Compound	Symmetry	System	expt.	Theory	Remark	Result
Al2Fe2Sb2O9	#55	-	-	Boltzmann equation in r2SCAN+U	without scattering by spins	r2SCAN+U Boltzmann-transport phonon thermal conductivity anisotropy factor (highest/lowest direction) at T = 300 K 1.40; lattice thermal conductivity along the least conductive direction at 300 K (BTE, r2SCAN+U) 8.33 W m-1 K-1; Tr(κph)/3 at 300 K from the phonon Boltzmann equation at the r2SCAN+U level 9.66 W m-1 K-1
Hf-Nb-Al compound Hf2NbAl	#123	spin-orbit: if heavy	-	the Boltzmann equation for a metal (r2SCAN, scaled by Ziman's formula, with PBEsol's spin-orbit correction)	-	phonon-limited resistivity at 77 K from the Ziman formula (r2SCAN, including any spin-orbit correction) 8.89 μΩ cm
Cu3TaTe4	P-43m	-	-	HSE06	-	magnetic moment 0.00 μ_B/atom
CaBeSe2	I-42d	-	-	HSE06	-	calculated band-gap energy 3.28 eV
ScNi2In2	P-3m1	-	-	r2SCAN	-	volume per atom 17.6 Å3/atom
Al4Sb3As	#215	-	-	r2SCAN+rVV10	-	calculated density 4.14 g/cm³; energy relative to competing phases 25 meV atom⁻¹; atomisation energy per atom 3.61 eV atom⁻¹
indium vanadium oxide (In3VO6)	#148	-	-	r2SCAN+U	-	calculated EP at the smallest direct gap 0.00 eV; calculated energy of the absorption threshold above the fundamental gap 1.09 eV; Δn at 589 nm 0.017; n at 589 nm 2.18
alpha-Sn2Co3	-	wavelength: 555, thickness: 200	-	PBEsol, from the optical spectrum	-	intraband plasma energy ħω_p 1.79 eV
cesium tetraiodomercurate	#11	-	-	r2SCAN+rVV10	-	frequency of the lowest Γ-point optical mode 14 cm^-1; highest phonon frequency at Γ with the non-analytical term correction 143 cm^-1
scandium(III) selenide	#70	-	band gap 2.13 eV	HSE06	-	calculated band-gap energy 1.38 eV
BaTb2Te4	Pnma	-	-	DD-RSH-CAM	4f levels left out	calculated band-gap energy 1.57 eV
BaSr2Sn3O9	C2	-	-	r2SCAN+rVV10	-	formation energy from the elements -2.55 eV atom⁻¹